## monoclinic Nb6Mo5Rh (C2/m), neutral rhodium-on-molybdenum antisite (site 2 of 3), 24 atoms per supercell
r2SCAN results
remark: doubtful: the average over energy may be far from the value at the Fermi level itself, and can even change the other way
average DOS within approximately ±0.4 eV of the Fermi level: 0.556 states/eV per atom

## monoclinic Sc6As2Te3Se (C2/m), neutral selenium-on-arsenic antisite, 36-atom supercell, referenced to the pure elements
r²SCAN+SOC results
remark: doubtful: it includes the strain energy of another functional's geometry
energy of formation: -0.18 eV